## Ag<sub>2</sub>HfBr<sub>2</sub>Cl<sub>4</sub> (C2/m, #12)
rVV10 results
Γ-point frequency of the computational cell's topmost phonon branch: 286.8 cm^-1
excess enthalpy over a mechanical mixture of P-31m Ag<sub>2</sub>HfCl<sub>6</sub> and P-31m Ag<sub>2</sub>HfBr<sub>6</sub>: -1.798 meV per atom

## MnCuAl (P4/nmm, #129)
PBEsol+SOC results
theoretical E<sub>gap</sub>: 0.00 eV

## Ta<sub>4</sub>GaZnC<sub>2</sub> (P-6m2, #187)
DFT (r2SCAN) results
cell volume per atom: 14.2 Å^3/atom

## ZrPtNi<sub>4</sub> (F-43m, #216), at 7.5 GPa
HSE03 results
theoretical E<sub>gap</sub>: 0.00 eV

## InGa3Sb4 (P-43m)
PET-OMat-S+D3(BJ) (machine-learned potential) results
ΔE<sub>f</sub>: -0.06 eV per atom

## L12 Pt<sub>3</sub>Ag (Pm-3m, #221)
SevenNet-l3i5 (machine-learned potential) results
softest optical mode frequency at q = 0 (negative if unstable): 105.5 cm^-1

## CaHAs (Pnma, #62)
DFT (r2SCAN) results
theoretical minimum direct band gap: 0.903 eV

## In<sub>6</sub>BiSbTe<sub>4</sub> (C2/m, #12)
DFT-PBEsol results
calculated density: 7.318 g/cm3
average nearest-neighbour interatomic distance: 3.037 Å
a: 22.56 Å
b-axis length: 4.334 Å
lattice parameter c: 7.529 Å
lattice angle β of the conventional cell: 109.4 degrees

## InGa<sub>2</sub>AlP<sub>4</sub> (P3m1, #156)
DFT (r2SCAN) results
theoretical E<sub>gap</sub>: 1.43 eV

## rock-salt HfN (Fm-3m)
DFT-PBEsol results
remark: without LO-TO splitting
highest-frequency Γ mode without LO–TO splitting: 503 cm^-1

## LiCo2GaS4 (I-42m)
DFT-PBEsol results
cell volume per atom: 17.6 Å^3/atom

## Al<sub>2</sub>AsSb (P-4m2, #115), -1% uniaxial strain along [110]
WC results
theoretical minimum direct band gap: 0.582 eV